DFT results

- TiSi₂ (Fddd), free-standing (010) slab, 1.85 nm thick,, a < b < c, 27 atomic layers thick, both surfaces Si-terminated, cut 0.72 Å above the next Ti plane: PBEsol on rescaled r²SCAN geometries (remark: not checked against measurements) energy per atom relative to the bulk crystal at 0 K 0.204 eV per atom, excess energy per unit nominal surface area at 0 K 2.18 J m⁻²
- Ni₂Si (Pnma), free-standing (010) slab, 0.18 nm thick,, 1 atom thick, at 300 K, current in the [001] direction: r2SCAN (remark: not checked against measurements; magnetic here, unlike the bulk, perhaps spuriously) ballistic Landauer conductance per unit width at μ − EF = -0.2 eV 2.32 G₀/nm, ballistic Landauer conductance per unit width at μ − EF = -0.1 eV 2.17 G₀/nm, ballistic Landauer conductance per unit width at μ − EF = +0.1 eV 1.94 G₀/nm, ballistic Landauer conductance per unit width at μ − EF = +0.2 eV 1.89 G₀/nm
- hexagonal La₂O₃, Moᵢ defect: r2SCAN QTAIM charge of the Mo atom with the defect in the +6 charge state 2.85 e, QTAIM charge of the Mo atom with the defect in the +4 charge state 2.17 e, QTAIM charge of the Mo atom with the defect in the +3 charge state 1.83 e, QTAIM charge of the Mo atom with the defect in the +2 charge state 1.47 e, QTAIM charge of the Mo atom with the defect in the +1 charge state 1.10 e, QTAIM charge of the Mo atom with the defect in the 0 charge state 0.80 e
- an isolated pair of neutral Te and Cs atoms, lowest electronic state found, spin-unrestricted: scalar-relativistic r²SCAN total spin squared ⟨S²⟩ at an interatomic distance of 2.4 Å 0.76, total spin squared ⟨S²⟩ at an interatomic distance of 2.6 Å 0.76, total spin squared ⟨S²⟩ at an interatomic distance of 2.8 Å 0.76
- the fourth transition state in the aqueous cleavage of the Si-N bond of Si(NH2)2F-NHSiH3 (a cluster model of silicon nitride) by HCl, 3 further explicit waters, etchant at 1 mol/L, its parts already together, associative path; at this point: Si-Cl forms: ωB97M-V/SMD//B3LYP-D4 Wiberg index of the scissile Si–N bond to the leaving group 0.42, intrinsic atomic orbital partial charge on the central silicon atom 1.76 e, IAO partial charge of the leaving nitrogen atom -0.94 e, WBI(Si–Cl, forming) 0.26
- Si(111) with one H bonded to every outermost Si atom, etch step (*Si)SiF3 + F2(g) → *SiF + SiF4(g) (F2 breaking the last Si-Si back bond; once the site has reacted with 2 HF), 1.15 nm² surface cell: ωB97M-V//r²SCAN+rVV10 (remark: not checked against measurements) energy change of reaction, separated reactants to products after desorption -8.16 eV
- gas-phase reaction AsH2(vinyl) → AsH3 + C2H2: PBE0-D3(BJ) (remark: not checked against measurements) one-step activation enthalpy at 298 K 352.1 kJ mol⁻¹, ΔS‡ (298 K, 1 bar), one step -2 J/(mol K)
- Al substituting for Co at the coincidence interface of Si-terminated CoSi2(111) with Ru(0001), one solute atom per 0.86 nm², matched at 7:13 surface cells, rotated by 5.2°, Ru strained by 2% and 2%: r2SCAN (remark: this method missed its lab check; an idealized interface, with no sites tried inside the Ru; the conductor would break within itself first) free-surface minus interface segregation energy per solute atom (Rice-Wang, negative = embrittling), with the solute on the Ru fracture surface 0.42 eV, change in ideal work of separation per area, solute remaining on the Ru surface 0.08 J m⁻²
- free-standing rutile (P42/mnm) GeO₂(110) slab with 4 cation layers, 2×1 cell of area 36 Å², 2 O on each side replaced one-for-one with NH: r²SCAN+rVV10 (remark: not checked against measurements) surface formation energy (mean of both faces, relative to the crystal and free NH3 and H2O at 0 K) 1.56 J m⁻², energy relative to the bulk rutile (P42/mnm) phase and free NH3 and H2O at 0 K 434.7 meV per cation, substitution energy relative to the clean slab, per O replaced by NH, with NH₃ as reactant and H₂O as by-product (negative if exothermic) 0.149 eV
- zinc-blende GeSi (F-43m), In on Si's site, ordered model, charge -1, no free-carrier scattering, 1e20 defects/cm³: HSE06 (partly with r²SCAN force constants) + T-matrix and Boltzmann transport (remark: the same calculation in r2SCAN missed its lab check on dopants that give free carriers; the real, disordered material conducts heat much less well) average defect scattering rate of 0.5 THz phonons from the force-constant difference alone 0.0047 ns⁻¹, average defect scattering rate of 1 THz phonons from the force-constant difference alone 0.078 ns⁻¹, average defect scattering rate of 1.5 THz phonons from the force-constant difference alone 0.49 ns⁻¹, average defect scattering rate of 2 THz phonons from the force-constant difference alone 2.9 ns⁻¹, average defect scattering rate of 3 THz phonons from the force-constant difference alone 75 ns⁻¹, average defect scattering rate of 4 THz phonons from the force-constant difference alone 36 ns⁻¹
- a-InGaZnO₄, surface OH number density = 6.9 per nm², etch step *Ga + *OH + HI(g) → *Ga-I + H2O(g) (HI turning OH into H2O, with its I going to Ga), 1.16 nm² surface cell: rev-vdW-DF2//r²SCAN+rVV10 (remark: not checked against measurements; no saddle was found; one patch of a glass that a learned potential made; the barrier from the intact adsorbed state is unknown; the surface is metastable, as it has a lower form) overall activation barrier including product desorption (maximum energy increase from any state to a subsequent one) 0.64 eV
- P21/c-phase Hf₀.₅Zr₀.₅O₂ doped with calcium (3.12% of cations), with oxygen vacancies on 1.56% of oxygen sites for charge compensation and on another 3.12% without compensation, unstressed, disorder represented by a single Zr₁₆Hf₁₅CaO₆₁ quasirandom cell: HSE06 (remark: not checked against measurements) calculated band gap (counting any defect levels) 1.40 eV